When PtTi2Ba4O10 in No. 64 (+3% strain along [010], no Poisson relaxation) is calculated with DFT-PBEsol, the energy relative to the unstrained cell is 6.166 meV/atom and the uniaxial stress, positive in tension is 4.224 GPa.